Computed values

(101)-oriented alpha-cristobalite SiO₂ with 4.9 Q3 Si-OH surface sites per nm², band of the bend of OH bonded to Si (mixed with the Si-O stretch of OH bonded to Si; one mode per cell) at the reacting site before the step O-HfCl3* + MeOH → O-HfCl2(OMe)* + HCl (earlier: HfCl4 binds at O-H and loses Cl as HCl), 1.6 nm² cell; rev-vdW-DF2 (remark: not checked against measurements); out-of-plane IR intensity per cell 53 km/mol